Calculations on the reaction [C4H9S]* + Mo(PhEt)2 → [C4H9S]Mo(PhEt)* + PhEt (Mo(PhEt)2 = bis(ethylbenzene)molybdenum) at a full inhibitor layer of butanethiol (bound by BuSH → C4H9S* + ½ H2; 6.1 per nm²) on bare W(110) (1.48 nm² cell, gas at 10 Pa) with transition-state theory on optB88-vdW//r2SCAN+rVV10 (remark: not checked against measurements; from a constrained structure, not a true saddle; its electronic state is in doubt; with estimated vibrations) yield a log10 of the rate constant of the reaction from the adsorbed state in s⁻¹ (250 °C) of -81.5. With transition-state theory on optB88-vdW//r2SCAN+rVV10, we obtain for the reaction HfCl4 → HfCl3* + Cl* at a full inhibitor layer of pyridine (bound by pyridine → C5H4N* + ½ H2; 4.7 per nm²), less one molecule per cell, on bare Cu(111) (1.48 nm² cell, gas at 10 Pa) (remark: not checked against measurements; from a constrained structure, not a true saddle; the inhibitors move aside, over an unknown barrier; the top may be a constrained point on the way into the layer; with estimated vibrations) a log10 of the rate constant of the reaction from the adsorbed state in s⁻¹ (250 °C) of 9.9 and a log10 of the reverse rate constant in s⁻¹ (250 °C) of 12.0. Calculations on the reaction Co(CO)3(NO) → Co(CO)3* + NO* at a full inhibitor layer of butanethiol (bound by BuSH → C4H9S* + ½ H2; 5.6 per nm²) on clean TiN (100) facet (10 Pa gas pressure, 1.78 nm² cell) with transition-state theory on rev-vdW-DF2//r2SCAN+rVV10 (remark: not checked against measurements; from a constrained structure, not a true saddle; its electronic state is in doubt; other bonds change too; the inhibitors move aside, over an unknown barrier; the reference layer relaxed to a lower form; the top is only an upper limit; the top may be a constrained point on the way into the layer; with estimated vibrations) yield a log10 of the rate constant of the reaction from the adsorbed state in s⁻¹ (250 °C) of -16.8. With transition-state theory on rev-vdW-DF2//r2SCAN+rVV10, we obtain for the reaction O-[C3H9Si]* + HfCl4 → O-HfCl3* + [C3H9Si]Cl at a full inhibitor layer of (dimethylamino)trimethylsilane (bound by SiMe3(NMe2) + H* → SiC3H9* + C2H7N; 2.8 per nm²), less one molecule per cell, on hydroxylated wz-ZnO(0001) slab with a bridging OH surface density of 5.6 nm⁻² (10 Pa gas pressure, 1.44 nm² cell) (remark: not checked against measurements; an unconfirmed saddle; the polar slab has an unscreened field; with estimated vibrations) a log10 of the rate constant of the reaction from the adsorbed state in s⁻¹ (250 °C) of -9.7. With transition-state theory on ωB97M-V//r2SCAN+rVV10, we obtain for the reaction OctPO3H2 → C8H18O3P* + H* (by O-H scission; OctPO3H2 = octylphosphonic acid) on amorphous HfO2 with 6.7 OH per nm² (2.39 nm² cell, gas at 10 Pa) (remark: r2SCAN+rVV10 missed its lab check on sticking probabilities; a lower path may exist; one patch of a glass that a learned potential made; with estimated vibrations) a log10 of the rate constant of the reaction from the adsorbed state in s⁻¹ (250 °C) of 12.7. Calculations on the reaction HfCl4 → HfCl3* + Cl* at a full inhibitor layer of butanethiol (bound by BuSH + OH* → C4H9S* + H2O; 5.7 per nm²), less one molecule per cell, on Co native oxide surface model: wurtzite CoO(0001), 5.7 OH/nm², all bridging (10 Pa gas pressure, 1.40 nm² cell) with transition-state theory on HSE06-D3(BJ)//r2SCAN+rVV10 (remark: not checked against measurements; from a constrained structure, not a true saddle; the top may be a constrained point on the way into the layer; the top of the way in, as none of the reaction's own was located; with estimated vibrations) yield a log10 of the rate constant of the reaction from the adsorbed state in s⁻¹ (250 °C) of -2.8. With transition-state theory on HSE06-D3(BJ)//r2SCAN+rVV10, we obtain for the reaction O-H* + CoCp(CO)2 → O-Co(CO)2* + CpH (CoCp(CO)2 = dicarbonyl(cyclopentadienyl)cobalt) at a full inhibitor layer of acetic acid (bound by AcOH + OH* → C2H3O2* + H2O; 0.7 per nm²) on methylated amorphous SiO2 (a model of SiOCH), with 2.8 Si-CH3 and 1.4 OH per nm² (1.45 nm² cell, gas at 10 Pa) (remark: not checked against measurements; one patch of a glass that a learned potential made; the slab may have a lower form; with estimated vibrations) a log10 of the rate constant of the reaction from the adsorbed state in s⁻¹ (250 °C) of -13.7. With transition-state theory on optB88-vdW//r2SCAN+rVV10, we obtain for the reaction [C6H5O]* + MoCl5 → Cl* + [C6H5O]MoCl4 at a full inhibitor layer of phenol (bound by phenol → C6H5O* + H*; 1.7 per nm²), less one molecule per cell, on a-Si₃N₄ slab terminated by NH₂ (4.3 nm⁻²) and NH (4.3 nm⁻²) (10 Pa gas pressure, 1.16 nm² cell) (remark: not checked against measurements; from a constrained structure, not a true saddle; its edge-sharing tetrahedra may be unusually reactive; its electronic state is in doubt; one patch of a glass that a learned potential made; the slab has a lower form; with estimated vibrations) a log10 of the rate constant of the reaction from the adsorbed state in s⁻¹ (400 °C) of -4.3. Calculations on the reaction [C2H5O]* + HfCl4 → Cl* + [C2H5O]HfCl3 at a full inhibitor layer of ethanol (bound by EtOH → C2H5O* + ½ H2; 5.4 per nm²) on bare Co(0001) (1.47 nm² cell, gas at 10 Pa) with transition-state theory on optB88-vdW//r2SCAN+rVV10 (remark: not checked against measurements; a lower path may exist; from a constrained structure, not a true saddle; the top may be a constrained point on the way into the layer; with estimated vibrations) yield a log10 of the rate constant of the reaction from the adsorbed state in s⁻¹ (250 °C) of 4.1 and a log10 of the reaction probability per collision (250 °C) of -8.8. Calculations on the reaction BuSH → SH* + C4H9* (BuSH = butanethiol) on clean NiAl (110) facet (10 Pa gas pressure, 0.92 nm² cell) with transition-state theory on rev-vdW-DF2//r2SCAN+rVV10 (remark: this method missed its lab check on sticking probabilities; with estimated vibrations) yield a log10 of the rate constant of the reaction from the adsorbed state in s⁻¹ (250 °C) of 2.4. With transition-state theory on optB88-vdW//r2SCAN+rVV10, we obtain for the reaction Ru(tmm)(CO)3 → Ru(tmm)(CO)2* + CO* (Ru(tmm)(CO)3 = tricarbonyl(trimethylenemethane)ruthenium) at a full inhibitor layer of FC6H4NH2 (bound by FC6H4NH2 → C6H5NF* + ½ H2; 2.5 per nm²) on clean Ru(0001) (10 Pa gas pressure, 1.57 nm² cell) (remark: not checked against measurements; from a constrained structure, not a true saddle; the inhibitors move aside, over an unknown barrier; the top may be a constrained point on the way into the layer; with estimated vibrations) a log10 of the rate constant of the reaction from the adsorbed state in s⁻¹ (250 °C) of -3.2. With transition-state theory on ωB97M-V//r2SCAN+rVV10, we obtain for the reaction O-H* + Hf(MeCp)2Me(OMe) → O-Hf(MeCp)2Me* + MeOH (Hf(MeCp)2Me(OMe) = methoxo(methyl)bis(methylcyclopentadienyl)hafnium) on OH-terminated 4H-SiC(0001) (one OH per surface Si atom) (10 Pa gas pressure, 0.98 nm² cell) (remark: r2SCAN+rVV10 missed its lab check on sticking probabilities; on the hexagonally stacked one of this polytype's two terraces; with estimated vibrations) a log10 of the rate constant of the reaction from the adsorbed state in s⁻¹ (250 °C) of -4.9. With transition-state theory on HSE06-D3(BJ)//r2SCAN+rVV10, we obtain for the reaction Ru(cymene)(chd) → Ru(cymene)* + chd (Ru(cymene)(chd) = (1,3-cyclohexadiene)(p-cymene)ruthenium) on amorphous Ta₂O₅ surface with an OH density of 4.7 nm⁻² (10 Pa gas pressure, 1.27 nm² cell) (remark: r2SCAN+rVV10 missed its lab check on sticking probabilities; a lower path may exist; its electronic state is in doubt; one patch of a glass that a learned potential made; the slab has a lower form; with estimated vibrations) a log10 of the rate constant of the reaction from the adsorbed state in s⁻¹ (250 °C) of -14.8. Calculations on the reaction MoO2Cl2 → MoOCl2(H)* + O* (in which the surface's Si-Ge bond parts, with what it took from the surface in brackets, with further changes of bonds) on Si₀.₅Ge₀.₅(100):OH,H with OH on Si and H on Ge in each dimer, alternating sides along the row (10 Pa gas pressure, 1.22 nm² cell) with transition-state theory on HSE06-D3(BJ)//r2SCAN+rVV10 (remark: r2SCAN+rVV10 missed its lab check on sticking probabilities; a lower, reacted state exists; one random arrangement of the alloy; with estimated vibrations) yield a log10 of the rate constant of the reaction from the adsorbed state in s⁻¹ (250 °C) of 2.1. With transition-state theory on HSE06-D3(BJ)//r2SCAN+rVV10, we obtain for the reaction Ge-H* + MoO2Cl2 → Ge-MoO2Cl* + HCl on Ge(100) (2×1) reconstructed surface with every dimer atom capped by one H (10 Pa gas pressure, 1.28 nm² cell) (remark: r2SCAN+rVV10 missed its lab check on sticking probabilities; with estimated vibrations) a log10 of the rate constant of the reaction from the adsorbed state in s⁻¹ (250 °C) of 3.1. Calculations on the reaction RuCp2 → Ru(C5H5)* + C5H5* (RuCp2 = bis(cyclopentadienyl)ruthenium) on amorphous MoO₃ with an OH density of 4.1 nm⁻², as a model of native Mo oxide (10 Pa gas pressure, 1.46 nm² cell) with transition-state theory on optB88-vdW//r2SCAN+rVV10 (remark: r2SCAN+rVV10 missed its lab check on sticking probabilities; a higher saddle may lie on the way; a lower path may exist; a structure isn't fully relaxed; an electron probably moves on adsorption; its electronic state is in doubt; one patch of a glass that a learned potential made; the adsorbed molecule is an ion; the path was followed in a higher electronic state; the saddle covers only part of the step; with estimated vibrations) yield a log10 of the rate constant of the reaction from the adsorbed state in s⁻¹ (250 °C) of -14.1. With transition-state theory on r2SCAN+rVV10, we obtain for the reaction Hf(NMe2)4 → C8H23HfN4* + H* (by C-H scission; Hf(NMe2)4 = tetrakis(dimethylamido)hafnium) at a full inhibitor layer of bis(dimethylamino)dimethylsilane (bound by SiMe2(NMe2)2 → SiC4H12N* + C2H6N*; 1.3 per nm²) on bare TiSi₂(001) in the C54 phase (10 Pa gas pressure, 1.57 nm² cell) (remark: not checked against measurements; the slab has a lower form; with estimated vibrations) a log10 of the rate constant of the reaction from the adsorbed state in s⁻¹ (250 °C) of -5.9 and a log10 of the reaction probability per collision (250 °C) of -19.5. Calculations on the reaction Cl* + MoOCl4 → MoOCl5* (bound by one of its O in the place of that Cl) on Si(100) (2×1) reconstructed surface with every dimer atom capped by one Cl (10 Pa gas pressure, 1.18 nm² cell) with transition-state theory on rev-vdW-DF2//r2SCAN+rVV10 (remark: this method missed its lab check on sticking probabilities; with estimated vibrations) yield a log10 of the rate constant of the reaction from the adsorbed state in s⁻¹ (250 °C) of 2.6. With transition-state theory on optB88-vdW//r2SCAN+rVV10, we obtain for the reaction Mo(cht)(CO)2* + H2 → Mo(cht)(CO)(H2)* + CO on AlN(0001), with NH2 on three in four of the top Al atoms and NH3 on the rest, carrying the product of Mo(cht)(CO)3 → Mo(cht)(CO)2* + CO (10 Pa gas pressure, 1.00 nm² cell) (remark: not checked against measurements; the ligand could probably leave far faster unaided; the polar slab has an unscreened field; with estimated vibrations) a log10 of the rate constant of the reaction from the adsorbed state in s⁻¹ (250 °C) of -7.9. With transition-state theory on rev-vdW-DF2//r2SCAN+rVV10, we obtain for the reaction HfCp(NMe2)3 → Hf(C5H5)(NMe2)2* + NMe2* (HfCp(NMe2)3 = (cyclopentadienyl)tris(dimethylamido)hafnium) on clean Pt(111) (10 Pa gas pressure, 1.07 nm² cell) (remark: this method missed its lab check on sticking probabilities; crowded by its periodic images; its electronic state is in doubt; other bonds change too; the saddle covers only part of the step; the saddle may be that of another motion) a log10 of the rate constant of the reaction from the adsorbed state in s⁻¹ (250 °C) of 9.7. Calculations on the reaction Ru(EtCp)2 → C14H17Ru* + H* (by C-H scission, with the H going to the surface's N; Ru(EtCp)2 = bis(ethylcyclopentadienyl)ruthenium) on distorted cubic TaN(100), bare (10 Pa gas pressure, 1.54 nm² cell) with transition-state theory on rev-vdW-DF2//r2SCAN+rVV10 (remark: this method missed its lab check on sticking probabilities; a structure isn't fully relaxed; its electronic state is in doubt; the ideal slab's distortion is peculiar to this cell; with estimated vibrations) yield a log10 of the rate constant of the reaction from the adsorbed state in s⁻¹ (250 °C) of 0.1. Calculations on the reaction [C6H5N]H* + Ru(EtCp)2 → [C6H5N]Ru(EtCp)* + EtCpH (Ru(EtCp)2 = bis(ethylcyclopentadienyl)ruthenium) at a full inhibitor layer of aniline (bound by aniline → C6H6N* + ½ H2; 3.0 per nm²) on clean Rh(111) (10 Pa gas pressure, 0.99 nm² cell) with transition-state theory on optB88-vdW//r2SCAN+rVV10 (remark: not checked against measurements; crowded by its periodic images; its electronic state is in doubt; r2SCAN+rVV10's magnetism here may be an artefact; with estimated vibrations) yield a log10 of the rate constant of the reaction from the adsorbed state in s⁻¹ (250 °C) of -9.0. With transition-state theory on ωB97M-V//r2SCAN+rVV10, we obtain for the reaction O-[C5H13O2Si]* + HfCl4 → O-HfCl3* + [C5H13O2Si]Cl at a full inhibitor layer of trimethoxy(propyl)silane (bound by Si(nPr)(OMe)3 + H* → SiC5H13O2* + CH4O; 2.0 per nm²), less one molecule per cell, on amorphous WO₃, OH coverage 4.1 nm⁻² (native WOx model) (10 Pa gas pressure, 1.46 nm² cell) (remark: not checked against measurements; a higher saddle may lie on the way; an unconfirmed saddle; one patch of a glass that a learned potential made; with estimated vibrations) a log10 of the rate constant of the reaction from the adsorbed state in s⁻¹ (250 °C) of -11.7. Calculations on the reaction [C5H7O2]* + Zr(NMe2)4 → NMe2* + [C5H7O2]Zr(NMe2)3* (Zr(NMe2)4 = tetrakis(dimethylamido)zirconium) at a full inhibitor layer of acetylacetone (enol) (bound by Hacac + OH* → C5H7O2* + H2O; 3.0 per nm²) on hydroxylated monoclinic ZrO2(-111), with 4.5 bridging OH per nm² (1.33 nm² cell, gas at 10 Pa) with transition-state theory on rev-vdW-DF2//r2SCAN+rVV10 (remark: not checked against measurements; a higher saddle may lie on the way; an unconfirmed saddle; with estimated vibrations) yield a log10 of the rate constant of the reaction from the adsorbed state in s⁻¹ (250 °C) of -19.0. Calculations on the reaction MoO2Cl2 → MoO2Cl* + Cl* at a full inhibitor layer of aniline (bound by aniline + OH* → C6H6N* + H2O; 3.3 per nm²), less one molecule per cell, on hydroxylated hexagonal La2O3(0001), with 10.0 OH per nm² (1.20 nm² cell, gas at 10 Pa) with transition-state theory on HSE06-D3(BJ)//r2SCAN+rVV10 (remark: not checked against measurements; from a constrained structure, not a true saddle; the slab has a lower form; the surface has many forms, and lower ones may exist; with estimated vibrations) yield a log10 of the rate constant of the reaction from the adsorbed state in s⁻¹ (400 °C) of 11.9.